Simulation summary

According to HSE06, RuMn4Ta in F-43m (under biaxial strain of -1% in the (111) plane) has a lowest zone-center optical phonon frequency (negative if imaginary) of 154.8 cm^-1.